Calculated properties

Task: estimate the r2SCAN result for rhombohedral B5PAs3Sb in R3m (under biaxial strain of +3% in the (10-10) plane, other dimensions fixed).
Answer: theoretical band gap 0.38 eV

Task: estimate the r2SCAN result for Ti2GaC MAX phase in P63/mmc (+1.5% biaxial strain in the (11-20) plane).
Answer: theoretical band gap 0.00 eV

Task: estimate the HSE06 result for orthorhombic Pb2CaTe3 in Immm (uniaxial strain ε = +0.5% along [010]).
Answer: theoretical band gap 1.60 eV

Task: estimate the HSE06 result for trigonal Mo2ZrSe4Te2 in P3m1.
Answer: theoretical band gap 0.00 eV

Q: What does HSE06 give for tetragonal Ru2YGeP in I4mm?
A: The theoretical band gap is 0.00 eV.

Q: What does HSE06 give for Rb2ScSbS4 in P2/m?
A: The theoretical band gap is 2.10 eV.

Q: What does HSE06 give for tetragonal VLaNO in P4/mmm?
A: The theoretical band gap is 1.42 eV.

Q: What does PBE0 give for rhombohedral Al2PAs in R-3m?
A: The theoretical band gap is 1.60 eV.

Task: estimate the HSEsol result for trigonal In2SrBaSb2 in P-3m1 (using the BaSrAg2Sb2 cell parameters).
Answer: theoretical band gap 0.00 eV

Q: What does r2SCAN give for Sn3Mn3Se2Te4 in P3m1?
A: The theoretical band gap is 0.00 eV.

Q: What does r2SCAN+D3(BJ) give for C14H4S12 in P-1 (at 6 GPa)?
A: The theoretical band gap is 0.70 eV.

Q: What does HSE06 give for monoclinic TlK2CsCl4 in P2/m (under biaxial strain of +1% in the (010) plane)?
A: The theoretical band gap is 4.94 eV.